{"formula": "ScAl7N8", "sg": "Cm", "case": "interstitial Ta, an ordered alloy", "xc": "HSE06", "remark": "a lower state may be missing; not converged with the cell's size; spin-orbit coupling matters here, and is left out; less sure for a partly filled d or f shell; the host's gap may be too narrow; this method missed its lab check", "transition level below conduction band (+1/0) [eV]": 1.54, "transition level above valence band (0/-1) [eV]": 4.42, "transition level below conduction band (0/-1) [eV]": 0.93}
{"formula": "F dopant at the O site of amorphous In-Ga-O with cation ratio In:Ga = 1:2", "case": "first shell of the O site before the defect is introduced: Ga at 1.83 Å, In at 2.06 and 2.15 Å", "xc": "HSE06 (relaxed in HSE06)", "remark": "a learned potential made the glass; not checked against measurements; one site in one model; one of its charges may have a lower form; it settled at another place or with other bonds; includes a lasting rearrangement of the glass", "transition level below conduction band (+1/-1) [eV]": -0.16}
{"formula": "HZO (HfZrO4)", "sg": "Cmmm", "case": "Ga_Hf center", "xc": "DD-RSH-CAM", "remark": "the carriers may be the host's own; a charge may not be stable; this method missed its lab check", "transition level below conduction band (-1/-3) [eV]": 0.48}
{"formula": "F_O in a-InGaZnO4 (cooling rate 3 K/ps)", "case": "O site, original bond lengths Zn–O 1.96 Å, Ga–O 2.02 Å, In–O 2.19 and 2.26 Å", "xc": "HSE06 (relaxed in HSE06)", "remark": "a learned potential made the glass; not checked against measurements; one site in one model; one of its charges may have a lower form", "transition level below conduction band (+1/-1) [eV]": -0.60}